DFT results

Crystal  Case  Method  Remark  Result
gas-phase reaction Al(CH2CHCH2)Cl2 → AlHCl2 + CH2CCH2  -  transition-state theory on ωB97M-V//PBE0-D3(BJ) with Lindemann falloff  this method missed its lab check on main-group rates; a bond opens before this saddle, over an unknown barrier  log10 of the upper-bound first-order rate constant (s⁻¹) at 300 °C under 100 Pa of N2 -4.8
α-cristobalite SiO2 (101) with silanol number αOH = 4.9 nm⁻² (single silanols)  Ge atom (bonded to 2 H, and to O of the surface) of intact adsorbed GeH2, surface concentration Γ = 0.61 nm⁻²  PBEsol ΔSCF on r2SCAN+rVV10 geometries  its lab check passed, but had no case like this; a 3p hole stands in for the 3d one; at best metastable, as a reacted form is lower  EB(Ge 3d5/2) (adsorbate-free surface E_vac = 0, calibrated to one experimental line) 35.76 eV
scandium-doped AlN, hexagonal BN-like polymorph with planarity enforced, 33.3% cation-site doping  εxx = εyy = -1% referred to the wurtzite phase's (0001) plane, one SQS realization, Al32Sc16N48  r2SCAN+rVV10  -  crystal volume per cation-sublattice site 20.45 Å³; ratio of lattice constants c/a 1.403; mean in-plane stress (tensile positive) -32.4 GPa
Mo(110), with half a layer of O in threefold hollows (2×1)  surface Mo atom (bonded to O and 10 Mo, and to F and N of the adsorbate; 1.1 Å below the adsorbate-free surface's top heavy atom) beside reacted NF3 (split into N (on Mo) and 3 × F (on Mo)), coverage 0.89 per nm²  RPBE ΔSCF on r2SCAN+rVV10 geometries  its lab check passed, but had no case like this; other products may be lower  Mo 3d5/2 core-level binding energy relative to EF (calibrated against one experimental peak) 228.26 eV; EB(Mo 3d5/2) − EB(substrate Mo 3d5/2) 0.36 eV
Al3O3N glass  reaction Al-O + H2O → Al-OH + H-O of one molecule with one Al-O bond, one typical site, r(Al–O) = 1.79 Å, CN of attacked Al = 2 O + 2 N, CN of leaving O = 3 Al, θ(Al–O–Al) = 89°, 131° from the reacting bond  PBE0-D3(BJ) on r2SCAN+rVV10 geometries  not checked against measurements; a learned potential made the glass; other bonds change too; the search is unsure in glasses with a metal  energy of the pre-reaction complex relative to the gas-phase molecule and the bare glass 1.12 eV
layered hexagonal (held flat) AlN with In on 8.33% of the cation sites  clamped to the wurtzite phase's (0001) plane at +2% biaxial strain, one quasi-random Al44In4N48 cell  HSE06 on r2SCAN+rVV10 geometries  not checked against measurements  ΔEv (Ev minus that of the wurtzite film, anion-referenced) 1.07 eV; conduction band minimum relative to that of the wurtzite film, aligned at the anions 0.76 eV
freestanding Hf0.5Zr0.5O2 membrane with (-101) faces and 8 cation layers, derived from the monoclinic P21/c polymorph  alternating planes of hafnium and zirconium, uptake of 5 H2O per 35 Å² cell on each face  r2SCAN on r2SCAN+rVV10 geometries  not checked against measurements  energy measured from the monoclinic (P21/c) bulk and a reservoir of free H2O at 0 K -228.6 meV per cation
COH adsorbed on Al/Sc-terminated Al3Sc(111)  -  optB88-vdW//rev-vdW-DF2  the same calculation in rev-vdW-DF2 missed its lab check  formation energy relative to CH4(g), H2O(g) and H2(g) 2.04 eV